Calculated properties

TlSrFe4O7 (space group R3m, #160) was studied in r²SCAN, where its volume equals 14.8 Å³/atom.
Within r²SCAN, Pd3Bi (space group I4/mmm, #139) is found to have a volume of 17.3 Å³/atom.
Within PBE linear response, mean field, Co3PdN (space group Pm-3m) (transition: Curie) is found to have a mean-field Curie temperature by linear response of 1103 K.
CsRb2Tl2Br5 (space group Immm, #71) was studied in r²SCAN+rVV10, where its volume equals 39.8 Å³/atom.
Within a learned potential, quasi-harmonic to first order, on a structure that the potential relaxed and DFT didn't, Cd3AsI3 (space group Pmm2, #25) is found to have a mean linear thermal expansion at 300 K by a learned potential of 13.9 10⁻⁶/K, a mean Grüneisen parameter at 300 K by a learned potential of 0.75, a thermal pressure coefficient at 300 K by a learned potential of 0.85 MPa/K, a thermal expansion along a at 300 K by a learned potential of 7.1 10⁻⁶/K, a thermal expansion along b at 300 K by a learned potential of 2.8 10⁻⁶/K and a thermal expansion along c at 300 K by a learned potential of 31.9 10⁻⁶/K.
Within an optimally tuned hybrid (PBE-based, with a spin-orbit correction), SrHgF4 (space group I41/amd, #141) is found to have a computed excess of the least direct gap over the band gap, by the optimally tuned hybrid of 0.00 eV.
Within r²SCAN, InGaTe2 (space group Cmc21, #36) is found to have a net magnetic moment of 0.00 μB/atom.
SrZrF6 (strontium hexafluorozirconate) (space group Fm-3m, #225) was studied in r²SCAN, where its volume equals 21.8 Å³/atom.
CsCd4Bi3 (space group P4/mmm, #123) was studied in r²SCAN, where its bulk modulus equals 22 GPa.
Within r²SCAN, RbZnP3O9 (space group R3, #146) is found to have a formation energy of -2.28 eV/atom.
Within DD-r²SCANH with spin-orbit coupling, RbAgF2 (space group Cmcm, #63) is found to have a computed band gap of 4.38 eV.
Hf2SnO6 (space group Pbcn, #60) was studied in r²SCAN, where its energy above competing phases equals 28 meV/atom.
Within a fit to the RPA's screening (on r²SCAN's bands), WTeS (space group R3m, #160) is found to have an inverse range of the screening of 1.34 Å⁻¹.
Within r²SCAN, Cu2BeSiS4 (space group I-4, #82) is found to have a formation energy of -0.74 eV/atom.
KTaSe3 (space group R3m) was studied in r²SCAN, where its formation energy equals -0.95 eV/atom.
Within r²SCAN+rVV10, α-titanium nitride bromide is found to have a net magnetic moment of 0.00 μB/atom.
NaBeAs (space group P-6m2, #187) was studied in r²SCAN, where its shear modulus equals 31 GPa and its Young's modulus equals 77 GPa.
AgCuS (copper silver sulfide) (space group Cmcm, #63) was studied in r²SCAN+rVV10, where its shear modulus equals 17 GPa and its Young's modulus equals 47 GPa.
CaPtO3 (space group Cmcm, #63) was studied in r²SCAN+rVV10, where its net magnetic moment equals 0.00 μB/atom.
Within an optimally tuned hybrid (PBE-based, with a spin-orbit correction), Cs3Sb2I6Cl3 (space group P-3m1, #164) is found to have a computed excess of the least direct gap over the band gap, by the optimally tuned hybrid of 0.02 eV.
Within HSEsol, Cs2BiInBr6 (space group P21/c, #14) is found to have a net magnetic moment of 0.00 μB/atom.
CrMnRuAl (space group F-43m) was studied in r²SCAN, where its volume equals 13.7 Å³/atom.
Fe2MoAl (space group Fm-3m, #225) was studied in r²SCAN, where its computed band gap equals 0.00 eV.
Within HSE06, AgPtF6 (space group P-1, #2) is found to have a volume of 14.4 Å³/atom.
BaSrH3Cl (space group P3m1, #156) was studied in G0W0 with the Bethe-Salpeter equation (from r²SCAN) (remark: estimated for the indirect exciton, with the direct one at 3.89 eV), where its computed optical gap by G0W0 and the Bethe-Salpeter equation equals 3.71 eV.
Within an independent-particle absorption spectrum (r²SCAN+D4, shifted to HSE06's gap), (POCl3)(Cl2) (space group Pc, #7) (gap: HSE06, wavelength: 589, thickness: 500) is found to have a Abbe number of 40.3.
La2ZnSi3 (space group P-6m2, #187) was studied in r²SCAN, where its shear modulus equals 57.1 GPa and its Young's modulus equals 139 GPa.
Within GGA-PBE, Hf2TaWTe2 (space group P4mm, #99) is found to have a formation energy of -0.38 eV/atom.
Within r²SCAN, MgMn (space group Pm-3m, #221) is found to have a formation energy of 0.09 eV/atom.
Within GGA-PBEsol, ScZrTi2N5 (space group Cm, #8) is found to have a net magnetic moment of 0.00 μB/atom.
Rb2OsNbO6 (space group Fm-3m, #225) was studied in r²SCAN, where its density equals 7.20 g/cm³, its cohesive energy equals 5.34 eV/atom and its states at Fermi level equals 0.10 per eV per atom.
RbInSn2 (space group P212121, #19) was studied in r²SCAN, where its formation energy equals -0.25 eV/atom.